Simulation summary

* Be2Mg3Se5 in R3m: MACE-MPA-0 (machine-learned potential) C<sub>44</sub> 15.05 GPa, VRH Poisson's ratio 0.330, isotropic aggregate V<sub>P</sub> 4.969 km s⁻¹, aggregate shear-wave velocity V<sub>S</sub> 2.502 km s⁻¹, Θ<sub>D</sub> (elastic) 293.4 K
* LaMgSi in I41md: PET-OMAD-S (machine-learned potential) C<sub>44</sub> 30.25 GPa, VRH Poisson's ratio 0.235, isotropic aggregate V<sub>P</sub> 5.123 km s⁻¹, aggregate shear-wave velocity V<sub>S</sub> 3.016 km s⁻¹, Θ<sub>D</sub> (elastic) 342.9 K
* LuTiSbO<sub>6</sub> in P312: SevenNet-0 (machine-learned potential) C<sub>44</sub> 75.75 GPa, VRH Poisson's ratio 0.298, isotropic aggregate V<sub>P</sub> 6.054 km s⁻¹, aggregate shear-wave velocity V<sub>S</sub> 3.245 km s⁻¹, Θ<sub>D</sub> (elastic) 466.7 K
* RbK₄CuO₂Te in No. 123: MACE-MPA-0 (machine-learned potential) C<sub>44</sub> 4.06 GPa, VRH Poisson's ratio 0.324, isotropic aggregate V<sub>P</sub> 3.398 km s⁻¹, aggregate shear-wave velocity V<sub>S</sub> 1.736 km s⁻¹, Θ<sub>D</sub> (elastic) 185.6 K